Simulation summary

Formula, Space group, Case, Theory, Remark, Result
wolframite-type MgMoO₄, -, holes, r2SCAN+SOC, -, "S (600 K, doping 1e+18 cm⁻³) 818 μV/K; S (600 K, doping 1e+19 cm⁻³) 620 μV/K; S (600 K, doping 1e+20 cm⁻³) 422 μV/K; S (600 K, doping 1e+21 cm⁻³) 228 μV/K"
orthorhombic La₂SnO₅, Pbam, electrons, r2SCAN+SOC, -, "S (600 K, doping 1e+18 cm⁻³) -481 μV/K; S (600 K, doping 1e+19 cm⁻³) -286 μV/K; S (600 K, doping 1e+20 cm⁻³) -123 μV/K"
orthorhombic ErWC₂, Pnma, electrons, r2SCAN+SOC, "The undoped crystal's own electrons and holes change the coefficient by 10 μV/K or more up to 10²¹ per cm³ at 300 K, up to 10²¹ at 600 K and up to 10²¹ at 900 K, and the second set's often at heavier doping and lower temperature too. Those values hang on the overlap, and on giving electrons and holes the same relaxation time. r2SCAN can close a real gap", "S (600 K, doping 1e+18 cm⁻³) -3 μV/K; S (600 K, doping 1e+19 cm⁻³) -3 μV/K; S (600 K, doping 1e+20 cm⁻³) -3 μV/K; S (600 K, doping 1e+21 cm⁻³) -1 μV/K"
low-cristobalite AlPO₄, C222₁, electrons, HSE06+SOC, -, "S (600 K, doping 1e+18 cm⁻³) -505 μV/K; S (600 K, doping 1e+19 cm⁻³) -309 μV/K; S (600 K, doping 1e+20 cm⁻³) -132 μV/K"
rhombohedral Rh₃InSnSe₂, R-3m, holes, HSE06+SOC, -, "S (600 K, doping 1e+18 cm⁻³) -25 μV/K; S (600 K, doping 1e+19 cm⁻³) -25 μV/K; S (600 K, doping 1e+20 cm⁻³) -20 μV/K; S (600 K, doping 1e+21 cm⁻³) 36 μV/K"
hexagonal BaZnOTe, P6₃mc, holes, r2SCAN+SOC, -, "S (600 K, doping 1e+18 cm⁻³) 528 μV/K; S (600 K, doping 1e+19 cm⁻³) 332 μV/K; S (600 K, doping 1e+20 cm⁻³) 152 μV/K; S (600 K, doping 1e+21 cm⁻³) 51 μV/K"
orthorhombic LiLaGe₂, Pnma, electrons, r2SCAN+SOC, "The undoped crystal's own electrons and holes change the coefficient by 10 μV/K or more up to 10²¹ per cm³ at 300 K, up to 10²¹ at 600 K and up to 10²¹ at 900 K, and the second set's often at heavier doping and lower temperature too. Those values, of which some even have their sign reversed, hang on the overlap, and on giving electrons and holes the same relaxation time. r2SCAN can close a real gap. HSE06 gives these bands no gap", "S (600 K, doping 1e+18 cm⁻³) 4 μV/K; S (600 K, doping 1e+19 cm⁻³) 4 μV/K; S (600 K, doping 1e+20 cm⁻³) 3 μV/K; S (600 K, doping 1e+21 cm⁻³) -7 μV/K"
tetragonal BaAg₂SiSe₄, I-42m, holes, r2SCAN+SOC, "The undoped crystal's own electrons and holes change the coefficient by 10 μV/K or more up to 10¹⁸ per cm³ at 900 K, and the second set's often at heavier doping and lower temperature too. Those values hang on the gap, and on giving electrons and holes the same relaxation time. r2SCAN usually makes a gap too narrow. HSE06 gives these bands a gap of 1.21 eV", "S (600 K, doping 1e+18 cm⁻³) 480 μV/K; S (600 K, doping 1e+19 cm⁻³) 286 μV/K; S (600 K, doping 1e+20 cm⁻³) 117 μV/K"